First-principles data

At the HSE06-D3(BJ)//r²SCAN+rVV10 level, the reaction Ta(NMe2)5 → Ta(NMe2)4* + NMe2* (dissociative adsorption) on (0001)-oriented SiO₂ in the α-quartz phase with an uncovered, siloxane-bridged surface (periodic cell with a 1.44 nm² cross section) (remark: another bond may react more easily; may be largely strain; one edge is a state of the slab's back) shows a calculated thin-slab band gap including surface states with the products adsorbed of 4.08 eV. At the HSE06-D3(BJ)//r²SCAN+rVV10 level, the reaction Ga-N-H* + TaCl5 → Ga-N-TaCl4* + HCl (next cycle's ligand exchange; following N-H* + GaMe3 → N-GaMe2* + CH4 and then N-GaMe2* + NH3 → N-GaMe(NH2)* + CH4 and then N-GaMe(NH2)* + NH3 → N-Ga(NH2)2* + CH4; the grafted Ga is bonded to one N and one NH2 of the surface) on β-Si₃N₄(0001) surface with 6.0 NH₂/nm² and 6.0 NH/nm² (periodic cell with a 1.50 nm² cross section) shows a calculated pre-reaction bandgap of the thin slab with surface states included of 4.24 eV, an ε_HOMO of the starting slab relative to the vacuum level of -5.10 eV, a vacuum-referenced LUMO level of the slab prior to the reaction of -0.86 eV, a calculated final-state band gap Eg of the thin slab (with surface states, without any gas-phase product) of 3.32 eV, a highest occupied orbital energy E_HOMO of the reacted slab (vacuum level at zero, any gaseous product desorbed) of -6.85 eV and a vacuum-referenced LUMO level of the slab after the step and desorption of any gaseous product of -3.53 eV.